a shorted capacitor of polar (Pca21) Hf0.5Zr0.5O2 (001) between Au(110) electrodes, 8 cation planes thick, ordered alloy, fcc Au strained to fit the film, abrupt single-domain model, polarization counted from cubic fluorite | TASK on r²SCAN+rVV10 geometries (remark: the same calculation in r2SCAN+rVV10 missed its lab check; the electrode is strained by up to 6.0%; an electrode reconstructed; includes any change in the interface's bonding) | ΔΦB for electrons (P away from electrode − P toward electrode) -0.07 eV
SiCl3CH3 adsorbed on Co(0001) | r²SCAN+rVV10//rev-vdW-DF2 (remark: the same calculation in rev-vdW-DF2 missed its lab check) | Ead (negative = bound) -0.59 eV | formation energy ΔEf with respect to gaseous CH₄, SiH₄, HCl and H₂ -3.08 eV
amorphous ZrO2 on amorphous Al2O3, O atom (bonded to 3 Al at 1.80 to 1.95 Å and 1 Zr at 2.49 Å; 2.2 Å from the defect's centre; 1.8 Å into the amorphous Al2O3 from the interface) at an O vacancy (charge 0; 3.0 Å into the amorphous Al2O3 from the interface) in a stack | DFT-HSE06 (remark: one small model of the interface) | q_IAO(O) in the ground state -0.89 e
OH-terminated α-quartz SiO₂(0001) with 9.7 OH nm⁻² as geminal silanols, surface O atom (bonded to H and Si, and to B of the adsorbate; donating an H bond to O; 0.2 Å below the adsorbate-free surface's top heavy atom) beside intact adsorbed BH3, coverage 0.70 × 10¹⁴ cm⁻² | r²SCAN+rVV10 | length of the O–H bond 1.01 Å | length of the O–Si bond 1.65 Å | O–B(ads) bond length 1.63 Å | H···O hydrogen-bond length (as donor) 1.58 Å
C2H6 adsorbed on bare AlN(10-10), coverage 1.08 per nm², intact | r²SCAN+rVV10 | Bader charge on the adsorbate (net, positive for electron loss) -0.06 e | change in vacuum level on adsorption -0.58 eV
amorphous In-Ga-Zn-O (In:Ga:Zn = 2:1:2), O atom (bonded to 4 Zn at 1.92 to 1.98 Å), non-defective cell, melt-quench realization 6 | LAK on r²SCAN geometries (remark: such values missed their lab check; a learned potential made the glass) | ¹⁷O quadrupole coupling constant (C_Q) -1.47 MHz
clean Nb(110) surface after uptake of 1.1 F atoms/nm², cell area 0.92 nm² | rev-vdW-DF2//r²SCAN+rVV10 (remark: r2SCAN+rVV10 missed its lab check on level shifts) | Φ 4.67 eV | work function change upon surface modification -0.05 eV
InF₃ (011̄2) surface, reaction In(OH)* + F* + H2O(g) → In(OH)2* + HF(g) at a top In atom (originally bonded to 6 F), cell area 1.17 nm² | HSE06-D3(BJ)//r²SCAN+rVV10 (remark: not checked against measurements) | ΔE_uptake of the ligand 0.13 eV
gas-phase adduct of BCl₃ with CH₃SH preceding protonolysis to BCl₂SCH₃ and HCl, spin-zero state | ωB97X-D3(BJ) | distance between the B and Cl atoms whose bond is broken in the reaction 1.82 Å | Mayer bond index of the B-Cl bond that the reaction cleaves 1.18 | distance between the H and S atoms whose bond is broken in the reaction 1.34 Å | Mayer bond index of the H-S bond that the reaction cleaves 0.94 | r(B–S) for the bond made in the reaction 2.01 Å | Mayer bond order (MBO) of the B–S bond created during the reaction 0.77
IrSi (space group Pnma), platinum diffusion by exchange with a vacancy, Si sublattice, paired with V_Si, lattice parameters b < a < c | RPBE on r²SCAN geometries (remark: the same calculation in r2SCAN missed its lab check; an upper bound) | extrinsic diffusion activation energy (fixed vacancy concentration) 0.23 eV
Ti–O bond cleavage in the titanium silicate cluster model Ti(OH)₃–OSi(OH)₃ by aqueous H₂O₂ with the reagent's O–O bond left intact, 3 additional explicit H₂O, etchant at 1 mol L⁻¹, path starting with binding of the new group at the metal center | ωB97M-V/SMD//B3LYP-D4 (remark: this method missed its lab check; the metal has fewer neighbors than in many solids, so may react far more easily than its film; the metal may hold too few waters; ωB97M-V's barriers on metals are below measured ones; forms with a further bridge, which can be much lower, were left out) | common logarithm of the transition-state theory (TST) rate per bond per second in 1 molar etchant at 25 °C 5.5
Ga,P-codoped polar orthorhombic Hf₀.₅Zr₀.₅O₂ (Pca2₁) with 3.12% Ga and 3.12% P on the cation sites, stress-free, Hf₁₅Zr₁₅GaPO₆₄ SQS supercell, one configuration | r²SCAN+rVV10 | one third of the trace of the static dielectric tensor at fixed strain 23.8 | static dielectric constant along the long a axis at fixed strain 19.8 | constant-strain static dielectric constant, b-axis component 24.8 | εcc(0) at fixed strain, c being the polar axis 26.8